| crystal | space group | case | theory | result |
|---|---|---|---|---|
| α-aluminium oxide | R-3c | Fe_Al, charge 0, spin 5/2, about C3 symmetry, nucleus: Al with 6 O at 1.84 to 1.97 Å, 3.22 Å from the atom with the most spin, mean of 3 alike | HSE | e²qQ/h of ²⁷Al 2.07 MHz; EFG asymmetry parameter η 0.39; Voronoi spin population of the atom 0.003 electrons; atomic s spin population ρs (PAW sphere) 0.001 electrons; p-projected spin magnetization within the atom's PAW sphere 0.001 electrons; d-orbital spin population in the atom's PAW sphere 0.001 electrons |
| aluminum nitride | - | (H_i + V_Al) complex, charge 0, spin 1, about Cs symmetry, nucleus: Al with 4 N at 1.87 to 1.89 Å, 1.89 Å from the atom with the most spin, mean of 2 alike | PBEsol on HSE06 geometries | e²qQ/h of ²⁷Al 3.18 MHz; Voronoi spin population of the atom 0.005 electrons |